Simulation summary

HSE06 run on HZO (Pc), (Si_Hf–Ga_Hf) defect complex, polar orthorhombic phase, Hf and Zr in alternate (001) planes, charge 0, spin 1/2, about C1 symmetry, nucleus: Zr with 7 O at 2.04 to 2.33 Å, 3.45 Å from the atom with the most spin (remark: a lower, rearranged state exists) finished: spin density integrated over the atom's Voronoi cell = -0.002 electrons, s-projected spin magnetization within the atom's PAW sphere = -0.001 electrons, d-orbital spin population in the atom's PAW sphere = -0.001 electrons
r2SCAN on HSE06 geometries run on m-hafnium oxide, (W_Hf–Al_Hf) defect complex, charge -1, spin 1, about C1 symmetry, nucleus: Hf with 7 O at 2.03 to 2.26 Å, 3.57 Å from the atom with the most spin finished: spin density integrated over the atom's Voronoi cell = 0.004 electrons
PBEsol on HSE06 geometries run on 4H-silicon carbide, substitutional vanadium impurity at the silicon site complexed with a substitutional germanium impurity at the silicon site, 4H polytype, charge 0, spin 1/2, on the hexagonal site of Si and the quasi-cubic site of Si, about Cs symmetry, nucleus: Si with 4 C at 1.86 to 1.90 Å, 3.15 Å from the atom with the most spin, mean of 2 alike finished: spin density integrated over the atom's Voronoi cell = 0.010 electrons
PBEsol on HSE06 geometries run on indium phosphide, (Cd_In–Cd_In) defect complex, charge -1, spin 1/2, about C2v symmetry, nucleus: In with 4 P at 2.55 to 2.56 Å, 10.54 Å from the atom with the most spin, mean of 2 alike (remark: probably depends on the cell's size) finished: spin density integrated over the atom's Voronoi cell = 0.002 electrons